Calculated properties

ordered BCl1.5I1.5 in P-6, at a pressure of 1 GPa by HSE06+BSE => binding energy of the lowest Q = 0 exciton 1.812 eV, optical gap (lowest bright exciton) 2.958 eV
Pd5InP in P4/mmm, using the Ni5InP cell parameters by PBEsol+DMFT => long-time d-shell moment in the paramagnet (maximum over sites) 0.000 μ_B, max. instantaneous d moment 0.729 μ_B, quasiparticle mass renormalization 1.016
Sr2SCl2 in P-3m1 by rev-vdW-DF2 => bulk modulus 26 GPa
RbKLiBi in P2_1/m by WC (remark: doubtful) => harmonic mean of the directional hole effective masses 2.521 m_e
SrYGa2 in Amm2 by DFT-HSE06 (remark: doubtful: it includes the strain energy of another functional's geometry) => ΔH_f -0.51 eV per atom
YVB4 in P6/mmm by DFT (LDA) => ΔH_f -0.75 eV per atom
BaCdB2O5 in C2, using the BaMgB2O5 cell parameters by sX-LDA => theoretical direct band gap 4.758 eV
Fe2AsPTe2 in P-1 by HSEsol (remark: doubtful) => average electron effective mass 1.19 m_e
Li4AgAu3Te4 in C2/m by DFT-PBEsol => ΔH_f -0.43 eV per atom
CuPdNi2Ge2 in P4mm by MACE-MPA-0 (machine-learned potential) => lowest zone-centre optic mode frequency (negative when imaginary) 58.00 cm^-1
MgAuZn2Se4 in I-42m, (001) biaxial strain, ε_∥ = +2.4%, ε_⊥ = 0 by DFT-PBEsol => lowest zone-centre optic mode frequency (negative when imaginary) 39.41 cm^-1
dimanganese boride (Mn2B) in I4/mcm by DFT-r2SCAN (remark: without LO-TO splitting) => highest-frequency Γ mode without LO–TO splitting 637 cm^-1
BaSr2TiSn2O9 in P3m1 by DFT-PBEsol => static relative permittivity 56.6
TaNbCo6Al4 in I4/mmm, -2.25% biaxial strain in the (001) plane by DFT-r2SCAN => mean density of states in a window of roughly ±0.4 eV centred on E_F 0.445 states/eV per atom, energy difference ΔE with respect to the unstrained lattice 15.29 meV/atom, mean in-plane normal stress in the tension-positive convention -9.052 GPa
TiCuGeSi in P4/nmm by r²SCAN+SOC => theoretical bandgap energy 0.00 eV
LaScAuSi2 in I-4m2 by r²SCAN-L => mean density of states in a window of roughly ±0.2 eV centred on E_F 0.522 states/eV per atom
BaIrSiO6 in P312 by DFT-r2SCAN => ΔH_f -2.03 eV per atom
LiIr in P-6m2 by DFT-HSE06 => theoretical bandgap energy 0.00 eV
Sr2CdO2Br2 in C2/m by DFT-PBEsol => ΔH_f -2.15 eV per atom
CsAuZnTe2 in Cmme by BEEF-vdW => harmonic mean of the directional hole effective masses 0.626 m_e
NaAgCdSnS4 in I-4 by vdW-DF3-opt2 (remark: doubtful) => harmonic mean of the directional hole effective masses 0.488 m_e
Hf4InGeN2 in P-6m2 by BEEF-vdW => ΔH_f -1.01 eV per atom
Hf3Co3Ni3In2Ga in Imm2 by WC => mean density of states in a window of roughly ±0.4 eV centred on E_F 0.835 states/eV per atom, spin polarisation near the Fermi level -3.59 %, maximum local spin moment 0.262 μ_B
TiZnB in P-3m1 by DFT-r2SCAN => intrinsic resistivity at 300 K 37.4 μΩ cm